Mo in Im-3m, Ti-Cl pair (Ti on Mo's site and Cl on Mo's site), 108-site supercell, 2.40 Å apart, on lattice sites 2.73 Å apart, sharing 1 host neighbour by r²SCAN → minimum Cl-Mo distance 2.49 Å, offset Δr(Cl) from the lattice site 0.55 Å